DFT results

Q: What does rev-vdW-DF2 give for the reaction Hf(cyclo[CCHCHCHCH])(NH)Cl* → Hf(cyclo[CCHCHCHCH])(NH)* + Cl* on Hf/N-terminated HfN(100) (remark: this method missed its lab check)?
A: The activation barrier from the adsorbed reactant is 1.00 eV.

Task: estimate the rev-vdW-DF2 result for CC(O)CO(ads) on Ir(100) (remark: this method missed its lab check).
Answer: formation energy (against CH4(g), H2O(g) and H2(g)) 4.44 eV

Task: estimate the rev-vdW-DF2 result for an ordered monolayer of the alkyne C14H26 (C-H* + R-C≡CH → C-CH=CHR*, R = dodecyl) on diamond(111), with one H on each top C atom (4.56 molecules per nm², 1 per cell) (remark: this kind of calculation missed its lab check; such changes were mostly too negative).
Answer: change in work function on coating (the step in the vacuum level, with no band bending) -0.44 eV

Task: estimate the ωB97M-V//ωB97X-D3(BJ) result for the gas-phase dissociation Co(EtCp)(OH) → Co(EtCp) + OH (remark: not checked against measurements).
Answer: bond dissociation energy at 0 K 4.24 eV